First-principles data

[HSE] Rb2ZrSe6 in P3, no. 143: theoretical E_g = 2.3 eV
[GGA-PBEsol] NaCu4S4 in P-3m1: theoretical E_g = 0.0 eV
[HSE] Na4SiSe4 in P-42_1c, no. 114: theoretical E_g = 3.0 eV
[r²SCAN] Mn5WO12 in Cmmm, no. 65: theoretical E_g = 0.0 eV
[HSE] Ba2LaRuO6 in R-3, no. 148: theoretical E_g = 2.4 eV
[r²SCAN] K2CoMnS4 in C2, no. 5: theoretical E_g = 0.1 eV
[HSE] La2MgO4 in Cmce, no. 64: theoretical E_g = 4.7 eV
[r2SCAN+rVV10] Zn(OCN)2 in C2/m, no. 12: theoretical E_g = 4.2 eV
[HSE] IrCu3H6 in P-31c, no. 163: theoretical E_g = 2.2 eV
[r²SCAN] Mn3CN in I4mm, no. 107: theoretical E_g = 0.0 eV
[HSE] Cs2Na2HfTe4 in C222, no. 21: theoretical E_g = 2.9 eV
[HSE] Ba2LuBiO6 in R-3: theoretical E_g = 3.4 eV
[r²SCAN] AgSbP2Se6 in P-31c, no. 163: theoretical E_g = 1.4 eV
[r²SCAN] YbAu in Pm-3m: theoretical E_g = 0.0 eV
[r²SCAN] TmPt4Ag in F-43m, no. 216 (remark: 4f levels left out): theoretical E_g = 0.0 eV
[r2SCAN+D4] C4S6 in P2_1/c, no. 14: theoretical E_g = 1.8 eV